LAK on r²SCAN+rVV10 geometries run on 2H-WS2 (P63/mmc) with Br on 1% of the S sites (3.7×10²⁰ cm⁻³), bulk layered crystal, periodic array of neutral dopants, at the undoped r2SCAN+rVV10 lattice, no spin-orbit coupling (remark: not checked against measurements; its carriers are neither clearly free nor bound) finished: energy of the conduction valley at 0.25 of the way from K to H relative to the band edge (undoped host) = 0.163 eV
TASK on r²SCAN+rVV10 geometries run on 2H-WSe2 (space group P63/mmc) with V replacing 2% of the W atoms (3.2×10²⁰ cm⁻³), ordered uncharged dopants in a bulk layered crystal, r2SCAN+rVV10-optimized lattice of the undoped material, spin-orbit effects ignored (remark: not checked against measurements) finished: energy of the conduction valley at 0.25 of the way from K to H relative to the band edge (undoped host) = 0.186 eV, change on doping in the energy of the conduction valley at 0.25 of the way from K to H relative to the band edge = -0.007 eV, depth of the valence valley at K below the valence band edge (undoped host) = 0.222 eV, change on doping in the depth of the valence valley at K below the valence band edge = -0.024 eV
r²SCAN on r²SCAN+rVV10 geometries run on 2H-WS2 (space group P63/mmc) with As replacing 1% of the S atoms (3.7×10²⁰ cm⁻³), ordered uncharged dopants in a bulk layered crystal, r2SCAN+rVV10-optimized lattice of the undoped material, spin-orbit effects ignored (remark: not checked against measurements) finished: energy of the conduction valley at 0.25 of the way from K to H relative to the band edge (undoped host) = 0.169 eV, change on doping in the energy of the conduction valley at 0.25 of the way from K to H relative to the band edge = 0.004 eV
r²SCAN on r²SCAN+rVV10 geometries run on 2H-WSe2 (P63/mmc) containing 2.0×10²¹ cm⁻³ substitutional N_Se defects (6.25% of Se sites), ordered uncharged dopants in a bulk layered crystal, r2SCAN+rVV10-optimized lattice of the undoped material, spin-orbit effects ignored (remark: not checked against measurements; its carriers are neither clearly free nor bound) finished: energy of the conduction valley at 0.25 of the way from K to H relative to the band edge (undoped host) = 0.255 eV, change on doping in the energy of the conduction valley at 0.25 of the way from K to H relative to the band edge = -0.315 eV, depth of the valence valley at K below the valence band edge (undoped host) = 0.224 eV
HSE06 on r²SCAN+rVV10 geometries run on 2H-MoSe2 (P63/mmc) with V on 12.5% of the Mo sites (2.0×10²¹ cm⁻³), bulk layered crystal, periodic array of neutral dopants, at the undoped r2SCAN+rVV10 lattice, no spin-orbit coupling (remark: not checked against measurements; its carriers are neither clearly free nor bound) finished: energy of the conduction valley at 0.25 of the way from K to H relative to the band edge (undoped host) = 0.171 eV, change on doping in the energy of the conduction valley at 0.25 of the way from K to H relative to the band edge = -0.080 eV, depth of the valence valley at K below the valence band edge (undoped host) = 0.274 eV
HSE06 on r²SCAN+rVV10 geometries run on 2H-WS2 (P63/mmc) with Cl on 6.25% of the S sites (2.3×10²¹ cm⁻³), bulk layered crystal, periodic array of neutral dopants, at the undoped r2SCAN+rVV10 lattice, no spin-orbit coupling (remark: not checked against measurements) finished: energy of the conduction valley at 0.25 of the way from K to H relative to the band edge (undoped host) = 0.125 eV
HSE06 on r²SCAN+rVV10 geometries run on 2H-WSe2 (P63/mmc) containing 2.0×10²¹ cm⁻³ substitutional As_Se defects (6.25% of Se sites), ordered uncharged dopants in a bulk layered crystal, r2SCAN+rVV10-optimized lattice of the undoped material, spin-orbit effects ignored (remark: not checked against measurements) finished: energy of the conduction valley at 0.25 of the way from K to H relative to the band edge (undoped host) = 0.259 eV, change on doping in the energy of the conduction valley at 0.25 of the way from K to H relative to the band edge = -0.023 eV, depth of the valence valley at K below the valence band edge (undoped host) = 0.192 eV, change on doping in the depth of the valence valley at K below the valence band edge = 0.159 eV
r²SCAN on r²SCAN+rVV10 geometries run on 2H-WSe2 (space group P63/mmc) with Ta replacing 2% of the W atoms (3.2×10²⁰ cm⁻³), ordered uncharged dopants in a bulk layered crystal, r2SCAN+rVV10-optimized lattice of the undoped material, spin-orbit effects ignored (remark: not checked against measurements) finished: energy of the conduction valley at 0.25 of the way from K to H relative to the band edge (undoped host) = 0.255 eV, change on doping in the energy of the conduction valley at 0.25 of the way from K to H relative to the band edge = -0.002 eV, depth of the valence valley at K below the valence band edge (undoped host) = 0.225 eV, change on doping in the depth of the valence valley at K below the valence band edge = -0.026 eV
TASK on r²SCAN+rVV10 geometries run on 2H-WS2 (space group P63/mmc) with P replacing 1.56% of the S atoms (5.7×10²⁰ cm⁻³), ordered uncharged dopants in a bulk layered crystal, r2SCAN+rVV10-optimized lattice of the undoped material, spin-orbit effects ignored (remark: not checked against measurements) finished: energy of the conduction valley at 0.25 of the way from K to H relative to the band edge (undoped host) = 0.022 eV, change on doping in the energy of the conduction valley at 0.25 of the way from K to H relative to the band edge = 0.005 eV
r²SCAN on r²SCAN+rVV10 geometries run on 2H-WSe2 (P63/mmc) containing 2.0×10²¹ cm⁻³ substitutional P_Se defects (6.25% of Se sites), ordered uncharged dopants in a bulk layered crystal, r2SCAN+rVV10-optimized lattice of the undoped material, spin-orbit effects ignored (remark: not checked against measurements) finished: energy of the conduction valley at 0.25 of the way from K to H relative to the band edge (undoped host) = 0.255 eV, change on doping in the energy of the conduction valley at 0.25 of the way from K to H relative to the band edge = -0.066 eV, depth of the valence valley at K below the valence band edge (undoped host) = 0.225 eV, change on doping in the depth of the valence valley at K below the valence band edge = 0.269 eV
LAK on r²SCAN+rVV10 geometries run on 2H-WSe2 (space group P63/mmc) with Re replacing 4.17% of the W atoms (6.7×10²⁰ cm⁻³), bulk layered crystal, periodic array of neutral dopants, at the undoped r2SCAN+rVV10 lattice, site symmetry mm2, no spin-orbit coupling (remark: not checked against measurements; another form is close in energy, and other methods may prefer it) finished: energy of the conduction valley at 0.25 of the way from K to H relative to the band edge (undoped host) = 0.262 eV, depth of the valence valley at K below the valence band edge (undoped host) = 0.222 eV, change on doping in the depth of the valence valley at K below the valence band edge = -0.016 eV
TASK on r²SCAN+rVV10 geometries run on 2H-MoSe2 (space group P63/mmc) with Ta replacing 4.17% of the Mo atoms (6.7×10²⁰ cm⁻³), ordered uncharged dopants in a bulk layered crystal, r2SCAN+rVV10-optimized lattice of the undoped material, spin-orbit effects ignored (remark: not checked against measurements) finished: energy of the conduction valley at 0.25 of the way from K to H relative to the band edge (undoped host) = 0.032 eV, change on doping in the energy of the conduction valley at 0.25 of the way from K to H relative to the band edge = 0.018 eV, depth of the valence valley at K below the valence band edge (undoped host) = 0.330 eV, change on doping in the depth of the valence valley at K below the valence band edge = -0.077 eV
TASK on r²SCAN+rVV10 geometries run on 2H-MoSe2 (space group P63/mmc) with As replacing 1% of the Se atoms (3.2×10²⁰ cm⁻³), ordered uncharged dopants in a bulk layered crystal, r2SCAN+rVV10-optimized lattice of the undoped material, spin-orbit effects ignored (remark: not checked against measurements) finished: energy of the conduction valley at 0.25 of the way from K to H relative to the band edge (undoped host) = 0.032 eV, change on doping in the energy of the conduction valley at 0.25 of the way from K to H relative to the band edge = -0.002 eV, depth of the valence valley at K below the valence band edge (undoped host) = 0.330 eV, change on doping in the depth of the valence valley at K below the valence band edge = -0.022 eV
TASK on r²SCAN+rVV10 geometries run on 2H-WS2 (P63/mmc) containing 2.3×10²¹ cm⁻³ substitutional As_S defects (6.25% of S sites), ordered uncharged dopants in a bulk layered crystal, r2SCAN+rVV10-optimized lattice of the undoped material, spin-orbit effects ignored (remark: not checked against measurements) finished: energy of the conduction valley at 0.25 of the way from K to H relative to the band edge (undoped host) = 0.022 eV
LAK on r²SCAN+rVV10 geometries run on 2H-WS2 (P63/mmc) containing 2.3×10²¹ cm⁻³ substitutional P_S defects (6.25% of S sites), ordered uncharged dopants in a bulk layered crystal, r2SCAN+rVV10-optimized lattice of the undoped material, spin-orbit effects ignored (remark: not checked against measurements) finished: energy of the conduction valley at 0.25 of the way from K to H relative to the band edge (undoped host) = 0.162 eV, change on doping in the energy of the conduction valley at 0.25 of the way from K to H relative to the band edge = 0.021 eV
LAK on r²SCAN+rVV10 geometries run on 2H-WS2 (P63/mmc) with Cl on 2.08% of the S sites (7.7×10²⁰ cm⁻³), bulk layered crystal, periodic array of neutral dopants, at the undoped r2SCAN+rVV10 lattice, no spin-orbit coupling (remark: not checked against measurements; its carriers are neither clearly free nor bound) finished: energy of the conduction valley at 0.25 of the way from K to H relative to the band edge (undoped host) = 0.163 eV, change on doping in the energy of the conduction valley at 0.25 of the way from K to H relative to the band edge = 0.086 eV
LAK on r²SCAN+rVV10 geometries run on 2H-MoSe2 (P63/mmc) containing 2.0×10²¹ cm⁻³ substitutional Ta_Mo defects (12.5% of Mo sites), ordered uncharged dopants in a bulk layered crystal, r2SCAN+rVV10-optimized lattice of the undoped material, spin-orbit effects ignored (remark: not checked against measurements) finished: energy of the conduction valley at 0.25 of the way from K to H relative to the band edge (undoped host) = 0.172 eV, change on doping in the energy of the conduction valley at 0.25 of the way from K to H relative to the band edge = 0.022 eV, depth of the valence valley at K below the valence band edge (undoped host) = 0.315 eV, change on doping in the depth of the valence valley at K below the valence band edge = 0.051 eV
r²SCAN on r²SCAN+rVV10 geometries run on 2H-MoSe2 (space group P63/mmc) with Re replacing 2% of the Mo atoms (3.2×10²⁰ cm⁻³), ordered uncharged dopants in a bulk layered crystal, r2SCAN+rVV10-optimized lattice of the undoped material, spin-orbit effects ignored (remark: not checked against measurements) finished: energy of the conduction valley at 0.25 of the way from K to H relative to the band edge (undoped host) = 0.179 eV, change on doping in the energy of the conduction valley at 0.25 of the way from K to H relative to the band edge = -0.006 eV, depth of the valence valley at K below the valence band edge (undoped host) = 0.323 eV, change on doping in the depth of the valence valley at K below the valence band edge = -0.003 eV
LAK on r²SCAN+rVV10 geometries run on 2H-WS2 (space group P63/mmc) with P replacing 2.08% of the S atoms (7.7×10²⁰ cm⁻³), ordered uncharged dopants in a bulk layered crystal, r2SCAN+rVV10-optimized lattice of the undoped material, spin-orbit effects ignored (remark: not checked against measurements) finished: energy of the conduction valley at 0.25 of the way from K to H relative to the band edge (undoped host) = 0.163 eV, change on doping in the energy of the conduction valley at 0.25 of the way from K to H relative to the band edge = 0.005 eV
TASK on r²SCAN+rVV10 geometries run on 2H-WSe2 (space group P63/mmc) with As replacing 2.08% of the Se atoms (6.7×10²⁰ cm⁻³), ordered uncharged dopants in a bulk layered crystal, r2SCAN+rVV10-optimized lattice of the undoped material, spin-orbit effects ignored (remark: not checked against measurements) finished: energy of the conduction valley at 0.25 of the way from K to H relative to the band edge (undoped host) = 0.096 eV, change on doping in the energy of the conduction valley at 0.25 of the way from K to H relative to the band edge = 0.001 eV, depth of the valence valley at K below the valence band edge (undoped host) = 0.222 eV, change on doping in the depth of the valence valley at K below the valence band edge = -0.020 eV
TASK on r²SCAN+rVV10 geometries run on 2H-MoSe2 (space group P63/mmc) with P replacing 1.56% of the Se atoms (5.0×10²⁰ cm⁻³), ordered uncharged dopants in a bulk layered crystal, r2SCAN+rVV10-optimized lattice of the undoped material, spin-orbit effects ignored (remark: not checked against measurements) finished: energy of the conduction valley at 0.25 of the way from K to H relative to the band edge (undoped host) = 0.033 eV, change on doping in the energy of the conduction valley at 0.25 of the way from K to H relative to the band edge = -0.015 eV, depth of the valence valley at K below the valence band edge (undoped host) = 0.330 eV, change on doping in the depth of the valence valley at K below the valence band edge = 0.031 eV
TASK on r²SCAN+rVV10 geometries run on 2H-MoSe2 (P63/mmc) with P on 2.08% of the Se sites (6.7×10²⁰ cm⁻³), bulk layered crystal, periodic array of neutral dopants, at the undoped r2SCAN+rVV10 lattice, no spin-orbit coupling (remark: not checked against measurements) finished: energy of the conduction valley at 0.25 of the way from K to H relative to the band edge (undoped host) = 0.032 eV, change on doping in the energy of the conduction valley at 0.25 of the way from K to H relative to the band edge = -0.022 eV, depth of the valence valley at K below the valence band edge (undoped host) = 0.330 eV, change on doping in the depth of the valence valley at K below the valence band edge = 0.060 eV
TASK on r²SCAN+rVV10 geometries run on 2H-WSe2 (space group P63/mmc) with Nb replacing 2% of the W atoms (3.2×10²⁰ cm⁻³), ordered uncharged dopants in a bulk layered crystal, r2SCAN+rVV10-optimized lattice of the undoped material, spin-orbit effects ignored (remark: not checked against measurements) finished: energy of the conduction valley at 0.25 of the way from K to H relative to the band edge (undoped host) = 0.186 eV, change on doping in the energy of the conduction valley at 0.25 of the way from K to H relative to the band edge = 0.001 eV, depth of the valence valley at K below the valence band edge (undoped host) = 0.222 eV, change on doping in the depth of the valence valley at K below the valence band edge = -0.022 eV
TASK on r²SCAN+rVV10 geometries run on 2H-WSe2 (space group P63/mmc) with N replacing 2.08% of the Se atoms (6.7×10²⁰ cm⁻³), ordered uncharged dopants in a bulk layered crystal, r2SCAN+rVV10-optimized lattice of the undoped material, spin-orbit effects ignored (remark: not checked against measurements; its carriers are neither clearly free nor bound) finished: energy of the conduction valley at 0.25 of the way from K to H relative to the band edge (undoped host) = 0.097 eV, change on doping in the energy of the conduction valley at 0.25 of the way from K to H relative to the band edge = -0.106 eV, depth of the valence valley at K below the valence band edge (undoped host) = 0.222 eV